Computed values

We ran r2SCAN+rVV10 on monoclinic Ba6TeS5 (No. 12) (remark: without LO-TO splitting) and found that its highest-frequency Γ mode without LO–TO splitting is 222 cm^-1.
We ran r2SCAN+rVV10 on tetragonal AgIn3As2Se2 (No. 115) (remark: without LO-TO splitting) and found that its highest-frequency Γ mode without LO–TO splitting is 228 cm^-1.
When triclinic Ca4Ti3SnSi4O20 (No. 2) is calculated with r2SCAN (remark: without LO-TO splitting), the highest-frequency Γ mode without LO–TO splitting is 995 cm^-1.
When orthorhombic BaSn4Te5 (No. 71) is calculated with r2SCAN+rVV10 (remark: has imaginary modes; without LO-TO splitting), the highest-frequency Γ mode without LO–TO splitting is 167 cm^-1.